barium zinc fluoride (BaZnF₄) (No. 36), (110) facet, slab thickness = 12.1 Å by PBE0@PBE → theoretical lowest direct bandgap 7.774 eV
Al₆CoNi₂ (No. 162) by PET-OMat-S (machine-learned potential) → formation energy per atom -0.27 eV/atom
BaSrCl₄ (No. 123) by PBEsol → highest zone-center phonon frequency of the computed cell 202.7 cm^-1, SrCl₂–BaCl₂ mixing energy (Fm-3m endmembers as reference) 6.791 meV per atom
SrCu₄As₂ (No. 166), Si on the As site, 12.5% Si doping by rev-vdW-DF2 → D(E) averaged from about 0.4 eV below to about 0.4 eV above E_F 0.254 states/eV per atom
Nb₂AlN₃ (No. 12) by PET-OMat-S (machine-learned potential) → formation energy per atom -1.02 eV/atom
Ga2PAs (P3m1), (11-20) surface, 3.9 Å film by PBEsol → theoretical lowest direct bandgap 1.825 eV; vs experimental value: GaP0.5As0.5 (alloy, F-43m): smallest direct gap 2.04 eV (polycrystal, 1e+17 carriers per cm³, 300 K, electroreflectance)
PdPt₃SiGe₃ (No. 107) by PET-OMAD-S (machine-learned potential) → C44 55.85 GPa, highest zone-center phonon frequency of the computed cell 361.7 cm^-1, Pd₄SiGe₃–Pt₄SiGe₃ mixing energy (I4mm endmembers as reference) -2.685 meV per atom, Poisson's ratio (Hill) 0.368, longitudinal acoustic velocity (polycrystalline average) 4.206 km/s, shear sound speed (polycrystalline) 1.923 km/s
Pb₂HfTiO₆ (No. 87) by r2SCAN (remark: doubtful) → hole effective mass (harmonic mean over directions) 0.685 mₑ
hawleyite (cadmium sulphide) by r²SCAN+D3(BJ) → K_0 64 GPa; vs experimental value: CdS (greenockite, P63mc): bulk modulus 60.7 GPa (single crystal, 298 K, adiabatic, constant electric field)
Li₃AlGa₂O₆ (No. 12) by MACE-MPA-0 (machine-learned potential) → K_0 177 GPa
Hf₂ZrCN₂(10-10) surface (No. 164), slab thickness = 8.4 Å by SevenNet-l3i5 (machine-learned potential) → surface energy γ 2.55 J m-2
AlTaO4 (P2/c), neutral Ta vacancy, 24-atom cell by r2SCAN → net magnetic moment of the simulation cell (spin only) 5 μB, maximum spin magnetic moment on a single atom 0.767 μB
AlCu (P21/m) by PBEsol → D(E) averaged from about 0.4 eV below to about 0.4 eV above E_F 0.226 states/eV per atom
α-titanium sesquioxide(10-11) surface, slab thickness = 8.3 Å by PBEsol → WF 3.55 eV; vs experimental value: Ti2O3 (R-3c): work function 3.9 eV (single crystal, (10-12) face, UHV cleaved)
Cs₅Sr₂BiSb₂ (No. 107) by PBE → formation energy per atom -0.56 eV/atom
Bh CoPt (P-6m2), (11-20) surface, 5.4 Å film by PBEsol → D(E) averaged from about 0.2 eV below to about 0.2 eV above E_F 1.450 states/eV per atom, spin polarization P close to the Fermi level -72.08 %, maximum spin magnetic moment on a single atom 2.028 μB
Nb3WS3Se4Te (Cm) by rev-vdW-DF2 → formation energy per atom -0.86 eV/atom
Ga3PSb2 (Imm2), (010) surface, 19.0 Å film by PBEsol (remark: doubtful: it includes the strain energy of another functional's geometry) → surface energy γ 0.56 J m-2
hexagonal iron(II) telluride (No. 194) by PBEsol → D(E) averaged from about 0.4 eV below to about 0.4 eV above E_F 0.916 states/eV per atom, spin polarization P close to the Fermi level -20.71 %, maximum spin magnetic moment on a single atom 1.540 μB; vs experimental value: FeTe (P4/nmm): ordered moment 2 μB (for Fe, approximate value, slight excess Fe, neutron diffraction)
TaTi₃Si₄ (No. 47), Sb on the Si site (site 1 of 2), 1/16 substitution by SCAN → D(E) averaged from about 0.4 eV below to about 0.4 eV above E_F 0.529 states/eV per atom
keatite (silicon dioxide) (No. 96), (001) facet, slab thickness = 9.1 Å by PBEsol → surface energy γ 2.05 J m-2; vs experimental value: SiO2 (amorphous): mean surface energy 0.26 J/m² (siloxane (Si-O-Si) surface)
W₂ReS₆ (No. 8), isolated sheet, N = 2 layers by optB88-vdW → WF 4.01 eV
RbAlHf2S5O (Amm2) by SevenNet-l3i5+D3(BJ) (machine-learned potential) → V/N 22.6 Å³ per atom
Sb₈Se₅S₇ (No. 6) by PBE+D3(BJ) → hole effective mass (harmonic mean over directions) 0.677 mₑ, Sb₂Se₃–Sb₂S₃ mixing energy (Pnma endmembers as reference) 3.288 meV per atom